Computed values

compound	symmetry	system	method	formation energy [eV]
CaMg3O4	Pmmm	neutral O vacancy (site 3 of 3), 32-atom cell, from the pure elements	DFT (PBEsol)	6.6